Calculated properties

Within r²SCAN, the (010) surface of Ca2Al2O5 [Ima2] is found to have a ΔE_ads(NH₃) with the XC functional of this run of -1.79 eV.
Within r²SCAN, the (0001) face of hexagonal zinc metatitanate is found to have a ΔE_ads(NH₃) with the XC functional of this run of -0.87 eV.